Calculated properties

With r2SCAN meta-GGA, we obtain for Mn4GeS8 [F-43m] a formation energy of -0.75 eV/atom. Calculations on the (110) surface plane of MoPAs [C2/m] (d_slab = 8.9 Å) with r2SCAN+SOC yield a density of states within about 0.2 eV of the Fermi level of 0.484 states/eV per atom. With r2SCAN meta-GGA, we obtain for Ti2GaSi2 [C2/m] (remark: doubtful) a lattice constant b of 5.571 Å. Calculations on the (100) surface plane of KNa2CrO4 [I-42m] (d_slab = 11.5 Å) with r2SCAN meta-GGA yield a largest spin moment on one atom of 0.845 μB. Calculations on La2Ir3Ga [R-3m] with r2SCAN+D3(BJ)-ATM+SOC yield a density of states within about 0.4 eV of the Fermi level of 0.546 states/eV per atom. With GGA-PBEsol, we obtain for the (100) surface plane of Cs2AuMnBr6 [I4/mmm] (d_slab = 15.4 Å) a largest spin moment on one atom of 3.731 μB. With r2SCAN meta-GGA, we obtain for CdHg2Te3 [I-4m2] a formation energy of -0.32 eV/atom. Calculations on the (10-10) surface plane of Nb2Ru [P-3m1] (d_slab = 7.8 Å) with DFT-LDA (remark: doubtful: it includes the strain energy of another functional's geometry) yield a surface energy of 2.92 J/m2.